Relaxed structures from a DFT study of W on Si's site at the Si core of the basal 30° Shockley partial in SiC (P63mc)

They can include metastable forms and reference structures, such as a clean host or a free molecule. Learned potentials proposed many of the starting structures, and made any amorphous part.

The defect in the dipole's cell (C448Si447W, charge +1, net moment 1 μB), relaxed in r2SCAN:
896
Lattice="19.1785 -20.1684 -0.681 18.2296 20.1684 0.7312 0 0 12.3107" pbc="T T T"
Si 11.869 0.264 0.046
Si 20.808 -2.199 0.129
C 15.393 -0.33 0.085
C 17.273 -17.956 0.196
Si 20.838 -17.332 0.198
C 20.893 -5.354 0.238
Si 19.099 -4.73 0.226
C 19.047 -2.834 0.155
C 24.409 -2.804 0.18
Si 15.488 -2.219 0.191
Si 26.166 -2.131 0.191
C 15.554 -15.434 0.289
C 20.888 -15.442 0.25
Si 19.115 -14.808 0.262
C 19.141 -12.914 0.292
C 24.502 -12.927 0.313
Si 15.586 -12.287 0.327
Si 20.925 -12.291 0.291
C 15.592 -10.404 0.325
C 20.931 -10.399 0.301
Si 17.368 -9.772 0.301
Si 22.712 -9.765 0.321
C 17.361 -7.88 0.282
C 22.703 -7.862 0.313
Si 15.581 -7.261 0.297
Si 20.914 -7.246 0.28
C 15.561 -5.376 0.27
Si 13.78 -4.756 0.311
Si 24.458 -4.702 0.273
C 13.74 -2.863 0.275
Si 10.25 -2.319 0.337
C 13.806 -12.904 0.367
C 10.257 -10.391 0.428
C 26.287 -10.403 0.382
Si 12.037 -9.774 0.377
Si 28.07 -9.772 0.449
C 12.033 -7.893 0.356
Si 10.253 -7.286 0.418
Si 26.277 -7.221 0.389
C 10.25 -5.414 0.421
C 26.27 -5.305 0.355
C 28.064 -7.853 0.474
Si 8.48 -4.785 0.496
C 8.487 -2.907 0.536
C 31.681 -5.349 0.598
Si 29.908 -4.722 0.558
Si 8.668 0.247 0.592
C 3.223 -2.845 0.668
C 30.028 -2.811 0.69
Si 5.002 -2.222 0.651
Si 31.822 -2.176 0.717
C 5.076 -0.328 0.75
C 31.89 -0.287 0.85
Si 3.329 0.312 0.779
Si 35.431 0.324 0.843
C 3.427 2.203 0.875
Si 7.052 2.787 0.938
Si 30.163 0.378 0.96
C 8.848 2.115 0.989
C 30.209 2.256 1.042
Si 33.746 2.849 0.968
C 7.091 4.685 0.995
Si 5.304 5.337 0.964
Si 7.112 7.858 1.039
Si 10.698 5.295 1.121
Si 32.02 5.377 1.074
C 10.69 7.212 1.122
Si 28.481 2.98 1.154
C 28.491 4.829 1.168
Si 26.709 5.423 1.243
C 26.709 7.297 1.233
Si 12.473 7.851 1.205
Si 28.488 7.906 1.175
C 12.465 9.754 1.215
Si 24.927 10.399 1.228
C 24.93 12.279 1.224
Si 12.477 12.916 1.249
C 24.998 2.252 1.318
C 12.498 4.684 1.257
C 23.182 4.752 1.322
Si 16.077 5.349 1.327
Si 21.403 5.373 1.342
C 16.053 7.245 1.283
C 21.384 7.264 1.309
Si 17.829 7.875 1.304
Si 23.154 7.897 1.285
C 17.82 9.764 1.292
C 23.15 9.775 1.266
Si 14.251 10.386 1.261
Si 19.599 10.398 1.293
C 14.255 12.291 1.282
C 19.606 12.291 1.3
Si 17.832 12.913 1.309
Si 23.161 12.908 1.27
C 17.857 14.804 1.341
C 23.176 14.791 1.301
Si 16.09 15.437 1.342
Si 21.414 15.43 1.338
Si 25.062 0.356 1.442
C 14.34 2.189 1.421
C 19.705 2.215 1.426
Si 12.524 2.785 1.353
Si 17.916 2.837 1.425
Si 23.219 2.866 1.372
C 17.865 4.726 1.357
C 16.141 17.334 1.406
Si 17.933 17.964 1.42
C 23.337 -0.298 1.524
Si 19.802 0.321 1.532
C 18.008 19.859 1.499
C 18.056 -0.322 1.572
Si 14.45 0.298 1.599
C 19.934 -17.959 1.723
Si 18.172 -17.327 1.743
C 16.391 -2.847 1.73
C 21.721 -2.824 1.691
Si 18.145 -2.21 1.683
Si 23.485 -2.181 1.687
C 12.662 -0.352 1.693
C 18.217 -15.439 1.796
Si 16.449 -14.804 1.828
Si 21.794 -14.816 1.798
C 21.819 -12.917 1.828
Si 18.252 -12.29 1.835
Si 23.606 -12.296 1.849
C 18.259 -10.402 1.839
Si 20.037 -9.769 1.836
C 14.694 -7.881 1.846
C 20.028 -7.873 1.821
Si 18.245 -7.254 1.814
C 18.223 -5.366 1.777
C 23.576 -5.337 1.814
Si 16.438 -4.74 1.791
Si 21.773 -4.72 1.771
C 27.219 -2.717 1.792
Si 12.827 -2.235 1.806
C 16.471 -12.913 1.857
Si 12.925 -12.274 1.917
C 12.928 -10.398 1.908
C 23.609 -10.397 1.866
Si 14.702 -9.771 1.867
Si 25.391 -9.764 1.911
C 25.384 -7.85 1.917
Si 12.913 -7.266 1.883
Si 23.592 -7.234 1.857
C 12.893 -5.38 1.866
Si 11.113 -4.759 1.943
Si 27.19 -4.66 1.894
Si 9.365 -9.774 1.976
C 9.363 -7.9 1.962
Si 7.59 -7.277 2.023
Si 28.966 -7.232 2.033
C 7.599 -5.402 2.046
C 11.067 -2.833 1.95
C 28.975 -5.318 2.051
Si 5.841 -4.751 2.106
Si 7.667 -2.26 2.117
Si 32.595 -4.723 2.167
C 5.878 -2.857 2.164
C 32.663 -2.824 2.25
Si 2.354 -2.209 2.218
Si 29.061 -2.147 2.187
C 7.828 -0.368 2.195
Si 34.457 -2.199 2.279
C 2.423 -0.314 2.295
Si 0.673 0.32 2.32
Si 6.028 0.287 2.278
C 34.53 -0.304 2.373
Si 32.778 0.339 2.418
Si 27.628 0.555 2.376
C 6.127 2.175 2.445
Si 4.346 2.819 2.431
C 29.275 -0.286 2.476
C 32.85 2.224 2.505
C 4.395 4.713 2.488
Si 9.781 2.726 2.619
Si 31.101 2.873 2.582
C 9.792 4.646 2.624
C 31.128 4.755 2.622
Si 8.002 5.308 2.558
C 8.008 7.221 2.583
C 27.62 2.372 2.716
Si 29.371 5.423 2.7
C 29.377 7.296 2.706
Si 9.793 7.847 2.651
C 9.787 9.756 2.677
Si 11.57 10.389 2.745
Si 25.848 2.922 2.829
C 25.827 4.792 2.8
Si 13.395 5.328 2.798
Si 24.053 5.398 2.846
C 13.376 7.231 2.759
C 18.722 7.254 2.85
C 24.043 7.282 2.821
Si 15.155 7.864 2.81
Si 20.494 7.884 2.846
Si 25.817 7.905 2.779
C 15.145 9.759 2.806
C 20.487 9.769 2.83
C 25.816 9.777 2.76
Si 16.928 10.392 2.829
Si 22.264 10.402 2.81
C 11.57 12.301 2.771
C 16.935 12.29 2.843
C 22.27 12.29 2.812
Si 15.158 12.912 2.832
Si 20.499 12.914 2.84
C 11.607 2.135 2.895
C 22.355 2.23 2.93
Si 15.238 2.823 2.949
C 15.191 4.713 2.866
C 20.527 4.736 2.893
Si 18.744 5.36 2.889
C 15.185 14.806 2.864
C 20.52 14.8 2.871
Si 18.755 15.435 2.89
C 18.801 17.329 2.949
C 26.048 -0.25 2.992
Si 22.438 0.337 3.045
C 17.037 2.206 2.974
Si 20.573 2.848 2.951
C 15.402 -0.335 3.129
C 20.695 -0.312 3.09
Si 17.146 0.31 3.086
C 19.045 -2.835 3.236
Si 20.806 -2.199 3.209
C 17.274 -17.956 3.274
Si 20.84 -17.333 3.274
C 20.889 -15.442 3.328
Si 19.116 -14.809 3.339
C 15.561 -5.377 3.344
C 20.891 -5.355 3.317
Si 19.099 -4.73 3.305
Si 24.474 -4.693 3.348
C 13.741 -2.868 3.331
C 24.447 -2.789 3.25
Si 15.488 -2.223 3.256
Si 26.231 -2.117 3.27
Si 11.791 0.254 3.294
C 15.555 -15.433 3.368
C 13.807 -12.903 3.445
C 19.141 -12.914 3.369
C 24.5 -12.924 3.39
Si 15.586 -12.287 3.403
Si 20.926 -12.291 3.368
C 15.592 -10.404 3.4
C 20.931 -10.399 3.378
Si 17.368 -9.772 3.378
Si 22.712 -9.766 3.399
C 12.033 -7.893 3.434
C 17.361 -7.88 3.358
C 22.702 -7.864 3.391
Si 15.581 -7.262 3.375
Si 20.914 -7.247 3.358
C 26.282 -5.299 3.425
Si 13.781 -4.758 3.383
C 10.257 -10.39 3.507
C 26.288 -10.405 3.459
Si 12.037 -9.774 3.453
Si 28.07 -9.773 3.526
Si 10.253 -7.287 3.486
Si 26.283 -7.215 3.463
C 10.248 -5.417 3.492
C 28.066 -7.856 3.551
Si 8.477 -4.791 3.585
Si 29.899 -4.704 3.629
C 8.475 -2.918 3.646
Si 10.229 -2.317 3.597
C 31.676 -5.35 3.676
C 3.224 -2.845 3.739
C 29.947 -2.805 3.711
Si 5.003 -2.222 3.721
Si 31.764 -2.184 3.787
C 5.085 -0.327 3.793
Si 3.333 0.312 3.836
Si 8.595 0.262 3.841
C 31.866 -0.291 3.942
Si 35.432 0.324 3.923
C 3.43 2.202 3.949
Si 30.112 0.36 4.025
Si 7.038 2.802 4.023
Si 33.747 2.85 4.047
Si 5.301 5.342 4.043
C 8.813 2.138 4.085
C 30.207 2.243 4.12
C 7.083 4.695 4.075
Si 7.111 7.857 4.117
C 10.218 -0.507 4.16
Si 28.476 2.933 4.239
C 28.487 4.804 4.25
Si 10.7 5.295 4.195
Si 32.022 5.378 4.154
C 10.691 7.211 4.198
C 12.503 4.688 4.328
Si 26.712 5.418 4.321
C 26.71 7.295 4.311
Si 12.474 7.85 4.282
Si 28.487 7.908 4.253
C 12.466 9.753 4.292
C 23.151 9.776 4.344
Si 14.251 10.387 4.339
Si 24.927 10.4 4.306
C 24.931 12.281 4.3
Si 12.476 12.92 4.326
Si 23.161 12.908 4.346
C 24.997 2.261 4.391
Si 12.537 2.795 4.424
Si 23.22 2.868 4.446
C 17.864 4.725 4.436
C 23.182 4.753 4.399
Si 16.075 5.347 4.405
Si 21.403 5.374 4.419
C 16.052 7.245 4.361
C 21.384 7.264 4.387
Si 17.828 7.875 4.382
Si 23.154 7.897 4.362
C 17.819 9.764 4.37
Si 19.599 10.397 4.37
C 14.255 12.29 4.36
C 19.606 12.291 4.378
Si 17.832 12.913 4.387
C 17.858 14.803 4.419
C 23.177 14.791 4.374
Si 16.09 15.436 4.42
Si 21.414 15.431 4.414
Si 25.104 0.371 4.499
C 14.357 2.191 4.493
C 19.702 2.215 4.505
Si 17.913 2.835 4.504
C 16.146 17.332 4.487
Si 17.935 17.964 4.501
C 23.358 -0.29 4.583
Si 19.791 0.32 4.611
C 18.009 19.859 4.579
C 12.847 -0.367 4.749
C 18.037 -0.32 4.652
Si 14.535 0.297 4.661
C 19.937 -17.96 4.801
Si 18.173 -17.328 4.821
Si 21.778 -4.718 4.845
C 16.379 -2.843 4.808
C 21.73 -2.821 4.763
Si 18.136 -2.209 4.76
Si 23.498 -2.174 4.752
C 18.218 -15.44 4.874
Si 16.449 -14.804 4.906
Si 21.791 -14.812 4.877
C 16.471 -12.912 4.935
C 21.817 -12.914 4.906
Si 18.252 -12.29 4.913
Si 23.606 -12.296 4.928
C 18.258 -10.402 4.917
C 23.609 -10.398 4.944
Si 14.707 -9.777 4.945
Si 20.037 -9.77 4.914
C 14.705 -7.894 4.923
C 20.027 -7.873 4.898
Si 18.243 -7.254 4.892
Si 23.594 -7.234 4.931
C 12.927 -5.419 4.944
C 18.218 -5.365 4.855
C 23.579 -5.337 4.885
Si 16.432 -4.738 4.869
C 27.199 -2.732 4.883
Si 12.872 -2.262 4.88
Si 12.925 -12.273 4.994
C 12.929 -10.397 4.985
Si 25.392 -9.764 4.988
C 9.366 -7.892 5.041
C 25.386 -7.849 4.991
Si 12.93 -7.286 4.961
Si 11.154 -4.838 5.018
Si 27.187 -4.662 4.973
C 11.167 -3.009 5.02
Si 9.366 -9.771 5.054
Si 7.589 -7.278 5.102
Si 28.965 -7.232 5.108
C 7.591 -5.406 5.126
C 28.972 -5.325 5.125
Si 5.831 -4.757 5.184
Si 32.59 -4.726 5.239
C 5.846 -2.87 5.244
Si 7.604 -2.252 5.199
Si 29.021 -2.147 5.226
C 32.645 -2.829 5.312
Si 2.362 -2.209 5.296
Si 34.445 -2.201 5.349
C 7.616 -0.358 5.296
C 2.442 -0.314 5.372
C 34.532 -0.306 5.446
Si 0.682 0.318 5.397
Si 5.931 0.303 5.369
C 29.163 -0.264 5.527
Si 32.782 0.333 5.48
C 6.103 2.188 5.525
Si 4.336 2.831 5.511
C 32.852 2.221 5.581
C 4.389 4.72 5.566
Si 8.003 5.308 5.635
Si 9.8 2.739 5.686
Si 31.101 2.866 5.65
C 9.797 4.652 5.701
C 31.128 4.751 5.698
C 8.008 7.221 5.661
Si 9.793 7.845 5.729
C 27.591 2.372 5.785
Si 29.373 5.423 5.769
C 13.374 7.228 5.838
C 29.378 7.297 5.781
C 9.787 9.754 5.754
C 25.817 9.778 5.837
Si 11.57 10.388 5.822
C 11.57 12.299 5.848
C 10.245 -0.516 5.899
Si 25.835 2.931 5.901
C 15.189 4.712 5.947
C 25.822 4.798 5.879
Si 13.393 5.324 5.879
Si 24.05 5.401 5.923
C 18.722 7.254 5.927
C 24.042 7.284 5.899
Si 15.155 7.863 5.888
Si 20.494 7.884 5.924
Si 25.818 7.905 5.855
C 15.145 9.758 5.884
C 20.488 9.77 5.908
Si 16.928 10.392 5.907
Si 22.264 10.402 5.888
C 16.934 12.289 5.921
C 22.271 12.291 5.889
Si 15.157 12.912 5.909
Si 20.499 12.914 5.917
C 15.183 14.806 5.941
C 20.522 14.801 5.949
C 25.945 -0.284 6.044
C 11.638 2.154 5.955
C 22.358 2.23 6.006
Si 15.234 2.822 6.029
Si 20.575 2.848 6.028
C 20.528 4.735 5.97
Si 18.745 5.36 5.966
Si 18.757 15.435 5.968
C 18.806 17.33 6.028
Si 22.448 0.337 6.109
Si 27.587 0.555 6.145
C 17.034 2.206 6.056
C 15.393 -0.33 6.241
C 20.701 -0.312 6.161
Si 11.869 0.264 6.201
Si 17.142 0.311 6.184
C 19.045 -2.835 6.308
C 24.425 -2.802 6.329
Si 15.488 -2.219 6.346
Si 20.806 -2.2 6.28
Si 26.197 -2.137 6.332
C 17.273 -17.957 6.351
Si 20.839 -17.332 6.353
C 15.554 -15.434 6.445
C 20.889 -15.442 6.406
Si 19.116 -14.808 6.418
C 19.141 -12.914 6.447
Si 20.925 -12.291 6.447
C 17.36 -7.88 6.438
Si 20.914 -7.247 6.434
C 15.56 -5.376 6.425
C 20.892 -5.356 6.39
Si 19.099 -4.73 6.38
Si 24.466 -4.7 6.424
C 13.74 -2.863 6.43
C 13.806 -12.904 6.523
C 24.501 -12.928 6.468
Si 15.586 -12.287 6.482
C 15.592 -10.404 6.481
C 20.931 -10.399 6.456
C 26.287 -10.406 6.536
Si 12.037 -9.774 6.532
Si 17.368 -9.773 6.457
Si 22.712 -9.766 6.475
C 12.033 -7.893 6.512
C 22.703 -7.864 6.466
Si 15.581 -7.261 6.453
Si 26.281 -7.218 6.54
C 26.276 -5.303 6.503
Si 13.78 -4.756 6.466
Si 10.25 -2.319 6.492
C 10.257 -10.392 6.584
Si 28.069 -9.775 6.602
C 28.064 -7.861 6.626
Si 10.253 -7.286 6.573
C 10.25 -5.414 6.577
Si 8.48 -4.785 6.651
Si 29.897 -4.708 6.691
C 8.487 -2.907 6.691
Si 8.668 0.247 6.747
C 31.675 -5.352 6.752
C 3.224 -2.845 6.823
C 29.942 -2.808 6.752
Si 5.002 -2.222 6.807
Si 31.761 -2.192 6.849
C 5.076 -0.328 6.905
Si 3.329 0.312 6.934
C 31.881 -0.299 7.001
Si 35.429 0.323 6.997
C 3.428 2.203 7.03
Si 30.145 0.345 7.075
C 8.849 2.114 7.144
Si 7.052 2.786 7.094
Si 33.745 2.848 7.122
Si 5.304 5.337 7.12
C 30.202 2.239 7.19
C 7.091 4.685 7.151
Si 32.02 5.376 7.23
Si 7.111 7.857 7.194
Si 28.479 2.972 7.304
C 28.491 4.825 7.323
Si 10.698 5.295 7.276
C 10.69 7.211 7.278
Si 28.488 7.905 7.33
C 12.498 4.684 7.413
Si 26.709 5.421 7.398
C 16.053 7.245 7.438
C 26.709 7.296 7.389
Si 12.473 7.85 7.36
Si 23.154 7.897 7.44
C 12.465 9.752 7.37
C 17.819 9.764 7.448
C 23.15 9.775 7.422
Si 14.251 10.386 7.416
Si 19.599 10.398 7.448
Si 24.927 10.399 7.384
C 14.255 12.289 7.437
C 24.93 12.279 7.379
Si 12.475 12.917 7.402
Si 23.161 12.908 7.426
C 24.996 2.253 7.47
Si 12.524 2.785 7.508
Si 23.219 2.867 7.526
C 17.865 4.725 7.513
C 23.182 4.753 7.477
Si 16.077 5.348 7.482
Si 21.403 5.373 7.497
C 21.384 7.264 7.465
Si 17.829 7.875 7.459
C 19.606 12.291 7.456
Si 17.832 12.913 7.464
C 17.857 14.803 7.496
C 23.176 14.79 7.457
Si 16.089 15.436 7.495
Si 21.414 15.43 7.494
Si 25.06 0.357 7.584
C 14.34 2.189 7.576
C 19.705 2.215 7.582
Si 17.916 2.837 7.581
C 16.14 17.332 7.559
Si 17.932 17.964 7.575
C 18.056 -0.322 7.727
C 23.333 -0.298 7.674
Si 19.801 0.321 7.686
C 18.007 19.859 7.654
C 21.714 -2.825 7.839
Si 18.144 -2.211 7.837
Si 23.476 -2.183 7.825
C 12.662 -0.352 7.848
Si 14.45 0.298 7.754
C 19.934 -17.959 7.878
Si 18.172 -17.327 7.898
C 18.223 -5.366 7.932
Si 16.438 -4.74 7.946
Si 21.772 -4.721 7.922
C 16.39 -2.847 7.885
C 18.217 -15.439 7.951
Si 16.449 -14.804 7.983
Si 21.794 -14.816 7.954
C 16.472 -12.913 8.012
C 21.819 -12.917 7.984
Si 18.252 -12.29 7.991
Si 23.606 -12.296 8.005
C 18.259 -10.402 7.994
C 23.608 -10.398 8.021
Si 14.702 -9.771 8.023
Si 20.037 -9.769 7.992
C 14.694 -7.882 8.001
C 20.029 -7.873 7.976
Si 12.913 -7.266 8.038
Si 18.245 -7.254 7.969
Si 23.591 -7.236 8.009
C 12.894 -5.38 8.022
C 23.573 -5.339 7.963
Si 27.183 -4.664 8.045
C 27.197 -2.726 7.954
Si 12.827 -2.235 7.962
Si 12.924 -12.274 8.072
C 12.928 -10.399 8.063
Si 9.365 -9.775 8.131
Si 25.391 -9.766 8.064
C 9.363 -7.9 8.118
C 25.384 -7.853 8.067
Si 11.113 -4.759 8.099
C 11.067 -2.833 8.106
Si 7.59 -7.277 8.178
Si 28.963 -7.24 8.18
C 7.599 -5.402 8.201
C 28.97 -5.333 8.192
Si 5.841 -4.751 8.261
Si 32.591 -4.73 8.313
C 5.878 -2.857 8.32
Si 7.667 -2.26 8.273
Si 29.037 -2.158 8.265
C 32.646 -2.83 8.383
Si 2.354 -2.209 8.373
Si 34.448 -2.201 8.424
C 7.828 -0.368 8.351
Si 6.028 0.287 8.433
C 2.423 -0.314 8.451
C 34.526 -0.306 8.525
Si 0.673 0.32 8.474
Si 27.627 0.548 8.505
C 29.268 -0.303 8.628
Si 32.773 0.333 8.559
C 6.127 2.174 8.601
Si 4.346 2.819 8.586
C 4.396 4.713 8.643
C 32.848 2.219 8.657
Si 31.096 2.863 8.727
Si 8.001 5.308 8.714
C 8.008 7.221 8.738
Si 9.781 2.726 8.774
C 9.792 4.645 8.78
C 31.126 4.749 8.775
Si 9.793 7.846 8.806
C 9.787 9.755 8.833
C 27.618 2.364 8.867
Si 29.371 5.419 8.854
C 13.376 7.231 8.915
C 29.377 7.294 8.862
Si 25.818 7.904 8.934
C 25.816 9.776 8.915
Si 11.57 10.387 8.899
C 11.57 12.297 8.926
Si 25.849 2.919 8.981
C 15.191 4.713 9.022
C 20.527 4.735 9.048
C 25.827 4.79 8.955
Si 13.395 5.328 8.954
Si 18.745 5.36 9.044
Si 24.053 5.397 9
C 18.722 7.254 9.005
C 24.044 7.281 8.977
Si 15.155 7.863 8.965
Si 20.494 7.884 9.001
C 15.146 9.757 8.961
C 20.487 9.769 8.985
Si 16.928 10.392 8.984
Si 22.263 10.402 8.965
C 16.935 12.289 8.998
C 22.269 12.289 8.967
Si 15.158 12.91 8.986
Si 20.498 12.913 8.995
C 15.184 14.805 9.018
C 20.52 14.8 9.027
Si 18.755 15.434 9.045
C 26.039 -0.247 9.135
C 11.607 2.135 9.05
C 17.037 2.205 9.129
C 22.355 2.229 9.084
Si 15.238 2.823 9.104
Si 20.574 2.848 9.106
C 18.801 17.329 9.103
C 20.695 -0.312 9.245
Si 17.147 0.31 9.242
Si 22.438 0.336 9.197
C 15.402 -0.335 9.285
C 17.273 -17.956 9.428
Si 20.84 -17.333 9.429
C 19.044 -2.835 9.391
C 24.41 -2.793 9.39
Si 15.489 -2.223 9.412
Si 20.804 -2.2 9.361
Si 26.17 -2.115 9.379
Si 11.791 0.254 9.449
C 15.554 -15.434 9.521
C 20.889 -15.443 9.483
Si 19.116 -14.809 9.495
C 19.141 -12.914 9.525
C 24.5 -12.924 9.546
Si 20.926 -12.291 9.524
C 20.931 -10.399 9.534
Si 17.368 -9.772 9.534
C 17.361 -7.88 9.514
C 22.703 -7.864 9.545
Si 15.581 -7.262 9.53
Si 20.914 -7.246 9.513
C 15.562 -5.377 9.5
C 20.891 -5.355 9.471
Si 13.781 -4.758 9.538
Si 19.098 -4.73 9.46
Si 24.46 -4.696 9.496
C 13.741 -2.868 9.487
C 13.807 -12.904 9.6
Si 15.586 -12.287 9.558
C 15.592 -10.404 9.555
C 26.287 -10.404 9.614
Si 12.037 -9.774 9.608
Si 22.712 -9.766 9.554
C 12.033 -7.894 9.589
Si 10.253 -7.287 9.641
Si 26.277 -7.224 9.615
C 10.248 -5.417 9.647
C 26.268 -5.31 9.572
C 10.257 -10.39 9.662
Si 28.07 -9.773 9.682
C 28.064 -7.854 9.706
Si 8.477 -4.791 9.74
Si 29.908 -4.752 9.748
C 31.685 -5.365 9.829
C 8.475 -2.918 9.802
C 29.978 -2.864 9.779
Si 10.229 -2.317 9.753
C 3.224 -2.845 9.894
Si 5.003 -2.222 9.876
Si 31.79 -2.18 9.928
C 5.085 -0.327 9.948
Si 3.333 0.312 9.991
Si 8.595 0.262 9.997
C 31.869 -0.295 10.095
Si 35.431 0.324 10.075
C 3.43 2.202 10.105
Si 30.121 0.351 10.164
C 8.813 2.138 10.241
Si 7.038 2.802 10.179
Si 33.746 2.85 10.198
C 7.083 4.695 10.23
Si 5.301 5.342 10.198
C 10.218 -0.507 10.315
C 30.207 2.237 10.272
Si 32.021 5.376 10.306
Si 7.111 7.857 10.272
Si 28.475 2.927 10.388
C 28.486 4.799 10.404
Si 10.7 5.295 10.351
C 10.691 7.212 10.354
Si 12.474 7.85 10.438
Si 28.487 7.907 10.408
C 12.465 9.753 10.448
C 24.998 2.261 10.546
C 12.503 4.688 10.484
Si 26.712 5.415 10.475
C 16.052 7.244 10.516
C 21.384 7.264 10.542
C 26.71 7.293 10.466
Si 17.829 7.874 10.537
Si 23.154 7.897 10.517
C 17.819 9.764 10.525
C 23.151 9.776 10.499
Si 14.252 10.384 10.494
Si 19.599 10.397 10.526
Si 24.927 10.4 10.461
C 14.258 12.286 10.515
C 19.606 12.291 10.534
C 24.93 12.281 10.456
Si 12.48 12.909 10.479
Si 17.832 12.912 10.542
Si 23.161 12.908 10.501
C 23.176 14.791 10.53
Si 25.103 0.374 10.648
C 14.357 2.191 10.648
Si 12.537 2.795 10.579
Si 23.22 2.867 10.601
C 17.864 4.724 10.591
C 23.182 4.753 10.555
Si 16.076 5.347 10.56
Si 21.403 5.373 10.575
C 17.857 14.803 10.574
Si 16.09 15.435 10.573
Si 21.414 15.431 10.569
C 16.142 17.332 10.635
C 23.358 -0.29 10.739
C 19.703 2.215 10.661
Si 17.913 2.835 10.659
Si 17.933 17.964 10.652
C 18.008 19.859 10.733
C 18.039 -0.321 10.808
Si 14.536 0.297 10.816
Si 19.792 0.32 10.767
C 21.723 -2.822 10.919
Si 18.138 -2.209 10.916
Si 23.486 -2.174 10.904
C 12.847 -0.367 10.905
C 19.936 -17.96 10.955
Si 18.172 -17.328 10.976
C 18.217 -15.44 11.029
Si 21.791 -14.812 11.032
Si 18.243 -7.253 11.047
C 18.219 -5.365 11.01
C 23.576 -5.336 11.041
Si 16.433 -4.738 11.024
Si 21.774 -4.718 11.001
C 16.38 -2.843 10.964
C 27.064 -2.76 10.986
Si 12.873 -2.262 11.035
Si 16.449 -14.804 11.06
C 16.471 -12.912 11.09
C 21.817 -12.914 11.062
Si 12.925 -12.273 11.148
Si 18.252 -12.29 11.068
Si 23.606 -12.296 11.083
C 12.929 -10.397 11.14
C 18.259 -10.402 11.072
C 23.609 -10.397 11.1
Si 14.707 -9.777 11.1
Si 20.037 -9.769 11.069
Si 25.391 -9.764 11.144
C 14.705 -7.894 11.079
C 20.027 -7.873 11.054
C 25.385 -7.85 11.148
Si 12.93 -7.286 11.116
Si 23.592 -7.234 11.087
C 12.927 -5.419 11.099
Si 27.145 -4.688 11.124
Si 9.366 -9.771 11.209
C 9.366 -7.892 11.196
Si 11.154 -4.838 11.173
C 11.167 -3.009 11.175
Si 7.589 -7.278 11.257
Si 28.961 -7.231 11.265
C 7.591 -5.406 11.281
C 28.966 -5.294 11.279
Si 5.831 -4.757 11.34
Si 32.594 -4.729 11.392
C 5.845 -2.87 11.399
Si 7.604 -2.252 11.355
W 28.985 -2.198 11.395
C 32.652 -2.828 11.464
Si 2.361 -2.209 11.451
Si 34.455 -2.2 11.501
C 7.616 -0.358 11.451
C 2.442 -0.314 11.527
Si 5.931 0.303 11.525
C 34.534 -0.306 11.601
Si 0.681 0.318 11.551
Si 32.787 0.339 11.635
C 29.18 -0.218 11.725
C 6.102 2.188 11.681
C 32.852 2.223 11.734
Si 4.336 2.831 11.666
C 4.389 4.721 11.721
Si 9.8 2.739 11.842
Si 31.102 2.868 11.802
Si 8.003 5.309 11.791
C 8.008 7.222 11.816
C 27.592 2.373 11.943
C 9.797 4.653 11.857
C 31.128 4.751 11.851
Si 29.372 5.422 11.922
C 29.378 7.296 11.935
Si 9.793 7.846 11.884
C 9.787 9.755 11.911
C 25.822 4.798 12.035
Si 13.393 5.324 12.035
C 13.374 7.229 11.993
Si 15.155 7.863 12.043
Si 25.818 7.905 12.01
C 15.145 9.757 12.04
C 25.817 9.778 11.992
Si 11.569 10.389 11.978
Si 22.264 10.402 12.043
C 11.568 12.304 12.005
C 22.271 12.291 12.045
C 10.245 -0.516 12.054
C 11.638 2.154 12.11
Si 25.832 2.932 12.057
C 15.189 4.712 12.103
C 20.528 4.735 12.125
Si 18.745 5.36 12.122
Si 24.049 5.402 12.078
C 18.722 7.254 12.082
C 24.042 7.284 12.054
Si 20.494 7.884 12.079
C 20.488 9.77 12.063
Si 16.928 10.391 12.062
C 16.935 12.289 12.076
Si 15.159 12.911 12.064
Si 20.499 12.914 12.073
C 15.184 14.805 12.097
C 20.522 14.801 12.104
Si 18.756 15.435 12.123
C 25.942 -0.283 12.201
C 17.034 2.206 12.211
C 22.359 2.229 12.162
Si 15.234 2.822 12.185
Si 20.576 2.847 12.184
C 18.804 17.33 12.181
C 20.704 -0.312 12.318
Si 17.142 0.311 12.34
Si 22.45 0.336 12.266
Si 27.567 0.572 12.346
